First-principles data

Calculations on Pb₂Sn₄Te₃Se₃ (C2/m) with PBE0+SOC (remark: doubtful: it includes the strain energy of another functional's geometry) yield a PbSn₂Te₃–PbSn₂Se₃ mixing energy (Immm endmembers as reference) of 18.12 meV per atom.